Formula; Theory; log10 of the rate constant of the forward reaction in s⁻¹ at 200 °C; log10 of the rate constant of the forward reaction in s⁻¹ at 300 °C; log10 of the rate constant of the forward reaction in s⁻¹ at 400 °C; log₁₀(k_−1/s⁻¹), reverse step, per site with θ = 1 for each reacting adsorbate, T = 300 °C
elementary step CH3N* + * → CH2N* + H* on Ru(10-15); harmonic transition-state theory on RPBE//rev-vdW-DF2; 6.0; 7.2; 8.0; 7.2